Compound	Case	Functional	Remark	Base-10 logarithm of the limiting high-pressure rate constant k$_{∞}$ in cm³ molecule⁻¹ s⁻¹ at 100 °C	Base-10 logarithm of the limiting high-pressure rate constant k$_{∞}$ in cm³ molecule⁻¹ s⁻¹ at 200 °C	Base-10 logarithm of the limiting high-pressure rate constant k$_{∞}$ in cm³ molecule⁻¹ s⁻¹ at 300 °C	Base-10 logarithm of the limiting high-pressure rate constant k$_{∞}$ in cm³ molecule⁻¹ s⁻¹ at 400 °C
gas-phase protolysis MoH2(EtCp)2 + HCl → MoH2(EtCp)Cl + EtCpH	EtCpH: 1-ethylcyclopentadiene	transition-state theory with Eckart tunneling on PW6B95-D3(BJ)//ωB97X-D3(BJ)	the same calculation in ωB97M-V missed its lab check on rates	-28.3	-25.2	-23.2	-21.8
the gas-phase protolysis In(CH3)2I + HI → In(CH3)I2 + CH4	-	transition-state theory with Eckart tunneling on r2SCAN-D4//ωB97X-D3(BJ)	the same calculation in ωB97M-V missed its lab check on rates	-15.6	-15.2	-14.8	-14.5